First-principles data

Within r²SCAN, a germanium self-interstitial in Ge (expt. lattice, Q = +2) (remark: such values missed their lab check; one k-point can split like atoms by about 0.3 eV) is found to have a ΔE_B(Ge 2p) w.r.t. perfect bulk (initial-state approx., 1 atom, 0.0 Å from defect center) of 1.19 eV, an initial-state Ge 2p core-level shift (CLS) in binding energy vs. pristine bulk, mean over 4 atoms 2.6 Å from the defect centre of 0.73 eV, an initial-state Ge 2p core-level shift (CLS) in binding energy vs. pristine bulk, mean over 6 atoms 2.9 Å from the defect centre of 0.65 eV and an initial-state Ge 2p core-level shift (CLS) in binding energy vs. pristine bulk, mean over 5 atoms 4.7 Å from the defect centre of 0.38 eV.